DFT results

Q: What does RPBE//rev-vdW-DF2 give for Mo/N-terminated β-Mo₂N(001) with adsorbed MoO(NH₂)Cl₂ (remark: the same calculation in rev-vdW-DF2 missed its lab check)?
A: The E_form (ref. Mo(s), HCl(g), NH₃(g), H₂O(g), H₂(g)) is -3.99 eV.

Q: What does r2SCAN give for the (31-40)-plane 180° domain wall of wz-CuI (an IDB* with a kink every 3½ cells, whose step moves those kinks, at -3% biaxial strain across the polar axis) (remark: not checked against measurements; a lower form on the path isn't counted)?
A: The areal energy density of the domain wall is -2.6 mJ/m² and the activation energy per unit area for moving the entire domain wall one step is 43.4 mJ/m².

Task: estimate the rev-vdW-DF2 on r2SCAN+rVV10 geometries result for one Xe atom in low-k organosilicate glass (SiCOH) with a 1:1 CH3:Si ratio (Si₂₂C₂₂O₃₃H₆₆ supercell) (at one cell's lowest site, centred 2.01 Å from the nearest atom of the undisturbed glass, closest contact Xe to H 2.94 Å) (remark: not checked against measurements; the glass is a bond-switching model).
Answer: insertion energy (from the gas phase, negative when bound) -0.10 eV

Q: What does LDA give for antipolar orthorhombic (Pbca) Hf0.5Zr0.5O2 with Ge on 6.25% of the cation sites (clamped to the polar phase's (111) plane at +2% biaxial strain, in its own lowest orientation, one quasi-random Hf15Zr15Ge2O64 cell) (remark: not checked against measurements)?
A: The pseudocubic lattice parameter, shortest axis is 5.012 Å, the intermediate pseudocubic lattice constant is 5.033 Å and the longest pseudocubic axis is 5.221 Å.

Q: What does RPBE on r2SCAN geometries give for vacancy-mediated Li diffusion in Ti₂N (dititanium nitride) (P4₂/mnm) (on Ti's site, paired with a vacancy of Ti, rich limits set by the pure elements or spontaneous vacancies, ignoring other compounds) (remark: the same calculation in r2SCAN missed its lab check; diffusion in real samples may be far faster)?
A: The E_a for diffusion, equilibrium c_v, Ti-rich is 5.40 eV and the E_a for diffusion, equilibrium c_v, N-rich is 3.63 eV.

Task: estimate the rev-vdW-DF2 result for Rh(211) with adsorbed BH₂Cl (remark: this method missed its lab check on binding energies).
Answer: ΔG of adsorption at 200 °C and a pressure of 10 Pa, harmonic adsorbate model -1.32 eV, ΔG of adsorption at 300 °C and a pressure of 10 Pa, harmonic adsorbate model -1.06 eV and ΔG of adsorption at 400 °C and a pressure of 10 Pa, harmonic adsorbate model -0.80 eV

Task: estimate the r2SCAN result for an O atom (bonded to 1 In and 3 Zn; 2.59 Å from the defect) at an O vacancy (charge 0; the missing O was bonded to 1 In and 3 Zn; nearest metals In at 1.5 Å, Zn at 1.7 Å, Zn at 2.4 Å, Zn at 2.4 Å and In at 3.4 Å) in amorphous In-Zn oxide (In:Zn = 1:1) (remark: not checked against measurements; a learned potential made the glass; with the core hole its sign may differ).
Answer: initial-state oxygen 1s core-electron binding energy minus its mean value in the film without defects -0.12 eV and initial-state O 1s core-level shift (CLS) from the same atom's binding energy in the pristine structure 0.27 eV

Task: estimate the LAK on r2SCAN geometries result for an O atom (bonded to 3 In and 1 Ga; 3.03 Å from the defect) at interstitial H (charge -1; as H on metal; nearest metals In at 1.9 Å, In at 2.2 Å, In at 2.6 Å, In at 3.2 Å and In at 3.3 Å) in amorphous InGaZnO_x (In/Ga/Zn molar ratio 10/1/1) (remark: such values missed their lab check; a learned potential made the glass; usually not the lowest form at this charge; the sign means little, as η is near 1).
Answer: NQCC C_Q for ¹⁷O -2.24 MHz

Q: What does HSE06-D3(BJ)//r2SCAN+rVV10 give for the etch step (*O)3SiBr + HCl(g) → (*O)2SiBrCl + *OH (HCl breaking the Si-O back bond) on α-cristobalite SiO2(101) with 4.9 single silanols per nm² (1.63 nm² cell) (remark: r2SCAN+rVV10 missed its lab check on barriers)?
A: The energy barrier from the adsorbed reactants to the transition state is 1.72 eV, the transition state energy E_TS referenced to the free reactants is 1.36 eV and the reverse activation energy is 0.43 eV.

Task: estimate the r2SCAN+rVV10 result for the reaction [I]* + Hf(NMe2)4 → NMe2* + [I]Hf(NMe2)3 (Hf(NMe2)4 = tetrakis(dimethylamido)hafnium) at a full inhibitor layer of iodoethane (bound by EtI → C2H5* + I*; 1.7 per nm²), less one molecule per cell, on a-HfO₂ with a surface OH coverage of 6.7 per nm² (1.19 nm² cell) (remark: not checked against measurements; from a constrained structure, not a true saddle; one patch of a glass that a learned potential made; the constraint may raise the top).
Answer: ΔE_TS (vs. separated reactants) -0.31 eV and E_a from the adsorbed state 1.25 eV

Q: What does optB88-vdW//rev-vdW-DF2 give for CH₂CHCCH(ads) on Al₃Ta(110) with Al termination (remark: the same calculation in rev-vdW-DF2 missed its lab check on binding energies)?
A: The ΔG of adsorption at 200 °C and a pressure of 10 Pa, harmonic adsorbate model is -0.66 eV, the ΔG of adsorption at 300 °C and a pressure of 10 Pa, harmonic adsorbate model is -0.35 eV and the ΔG of adsorption at 400 °C and a pressure of 10 Pa, harmonic adsorbate model is -0.04 eV.

Task: estimate the r2SCAN result for an excess fluorine atom in a-Ti₃₇Al₂₇C₃₆ (mean over cells, without zero-point energy) (remark: not checked against measurements; a cell of the glass isn't fully settled; the glass itself settled at a site, which makes this unsure; a site's energy may be too low, if the glass itself settled; a most stable site has a host atom moved to another place, and a lower one may have been missed; a learned potential made the glass).
Answer: dissolution energy per atom from gaseous F₂ at the most stable site -4.09 eV